Q: What does rVV10 give for Sn3PtS5Te3 (#8)?
A: The lattice parameter a is 24.89 Å, the cell parameter along the b axis is 3.871 Å and the unit-cell parameter c is 6.697 Å.

Q: What does r²SCAN give for a neutral Al vacancy in AlBN2 (P-4m2) (32-atom cell) (remark: doubtful: the moment doesn't fit the electron count, so bands are partly filled on this k-mesh)?
A: The M_tot per cell is 0.875 Bohr magnetons and the largest local spin magnetic moment μ_spin is 0.242 Bohr magnetons.

Task: estimate the HSE result for a neutral H monovacancy (V_H) in CsH (#194) (in the cesium-rich limit, using a cell of 36 atoms) (remark: doubtful: it includes the strain energy of another functional's geometry).
Answer: defect formation enthalpy ΔH_f 0.5 eV

Task: estimate the r²SCAN result for a Lu dopant on a Ba site (Lu_Ba) in rhombohedral BaTiO3 (1-in-9 replacement) (remark: doubtful: the result may have an error that comes from the set-up or the analysis).
Answer: average distance from the impurity site to the 12 nearest atoms 2.738 Å

Q: What does PET-OMat-S (machine-learned potential) give for the Ti5VRh6(001) surface (#71) (t_film = 12.1 Å)?
A: The surface energy γ is 2.1 J m⁻².

Q: What does DD-PBE0 give for Br substituting for I in BiSeI (P21/m) (1 in 8)?
A: The computed max. energy gap near E_F is 1.865 eV and the computed E_gap (HOMO-LUMO) is 1.865 eV.
When undoped BiSeI (SbSI type, Pnma) is measured, the band gap is 1.32 eV.

Q: What does r²SCAN give for a neutral Ti-on-Al antisite (Ti_Al) in Ti3Co2Al3 (#189) (supercell size: 24 atoms, reference: pure elements)?
A: The defect formation enthalpy ΔH_f is 1.6 eV.

Q: What does HISS give for a neutral Y monovacancy (V_Y) in SrYPt2P2 (#164) (cell size N_atoms = 24)?
A: The density of electronic states g(E) within roughly 0.4 eV on either side of the Fermi level is 0.387 states/eV per atom.

Task: estimate the vdW-DF-cx result for the (101) surface of Ba3Cu2O6 (I4/mmm) (7.7 Å film).
Answer: density of electronic states g(E) within roughly 0.2 eV on either side of the Fermi level 0.835 states/eV per atom

Q: What does LDA give for CeRh2Ge2 (#139) (remark: doubtful: it includes the strain energy of another functional's geometry)?
A: The ΔH_f is -0.8 eV per atom.

Q: What does PET-OMat-S+D3(BJ) (machine-learned potential) give for a sheet of SnPtS2Se2 (C2/m) (1 layer)?
A: The ΔH_f is -0.3 eV per atom.

Q: What does r²SCAN give for a neutral Pt-on-Ti antisite (15-fold site) in Ti5Pt3 (P63/mcm) (32-atom cell)?
A: The avg. 1NN radial relaxation around the defect (+ outward, − inward) is -0.001 Å and the maximum host-atom displacement is 0.098 Å.